Simulation summary

ZnV2O6 (C2) by r²SCAN (remark: doubtful: this method may have relaxed the cell to another structure than the given one) -> direction-averaged hole mass m_h (harmonic mean) 2.231 mₑ